At the HSE06@PBE level, the (010) surface of ordered In0.2Ga0.6Al0.2As (Cm, monoclinic) (4.1 Å thick film) shows a theoretical VBM–CBM gap of 2.28 eV.
At the PBE+D3(BJ) level, an atomically thin sheet of Hf3Se5Te (R3, rhombohedral) (1L) shows an effective mass of electrons of 0.30 mₑ.
According to GGA-PBE, the (010) surface of NiPtSi2 (Pmc21, orthorhombic) (11.7 Å thick film) has an E_vac − EF of 4.70 eV.
According to GGA-PBE, a V_In[0] center in InPS4 (I-4, tetragonal) (calculated in a cell of 30 atoms) has a total magnetization of the cell of 0.999 Bohr magnetons and a maximum atom-resolved spin moment of 0.233 Bohr magnetons.
According to GGA-PBE, a Mo_Ta center (site 3 of 3) in ordered Ta0.5Nb0.5N (P3m1, trigonal) (with 16.7% molybdenum) has a near-Fermi-level density of states (DOS, window half-width ≈ 0.4 eV) of 0.251 states/eV per atom.
According to DFT-LDA, the (111) surface of Sn (Fm-3m, cubic) (13.7 Å thick film) has an E_vac − EF of 3.99 eV. In the lab, Sn (phase not stated) shows a work function of 4.4 eV (value at 0 K).
According to SevenNet-l3i5+D3(BJ) (machine-learned potential), ordered Hf0.25Zr0.75O2 (C2/m, monoclinic) has an average volume per atom of 13.0 Å3/atom.
According to GGA-PBE, the (010) surface of MoTiSi2 (P21/m, monoclinic) (4.0 Å thick film) has a theoretical VBM–CBM gap of 0.00 eV.
According to r2SCAN+D3(BJ), the (11-20) surface of GaAlN2 (P3m1) (9.5 Å film) has an electron affinity of 3.34 eV.
According to GGA-PBEsol, a (0001) thin film of Sb (t ≈ 15 Å, outermost Sb atoms replaced with As) (remark: doubtful) has an E_vac − EF of 4.96 eV.
At the GGA-PBEsol level, Li2ZnGeO4 (C2/m) shows an average volume per atom of 8.9 Å3/atom.
At the PET-MAD-S 1.6 (machine-learned potential) level, Zn3As2P4 (P-43m, cubic) shows a GH of 21.17 GPa, an aggregate Young's modulus Y (VRH) of 57.76 GPa, an elastic stiffness constant C11 of 104.0 GPa, an elastic stiffness constant C12 of 54.28 GPa, an elastic stiffness constant C44 of 19.01 GPa and an ω_max(Γ) of the simulation cell of 328.8 cm⁻¹.